DFT results

The (100) surface of SrCdB2O5 (C2/c) was studied in r²SCAN, where its E_surf equals 0.8 J/m².
Within r²SCAN, the (111) surface of Ni2CuSi (P4/mmm) (no spin) is found to have an E_surf of 1.8 J/m².
Within r²SCAN, the (010) surface of Gd1 Li1 N4 Si2 (Pc) is found to have an E_surf of 1.7 J/m².
Within r²SCAN, the (011) surface of Rb2C2O4 (Pbam) is found to have an E_surf of 0.2 J/m².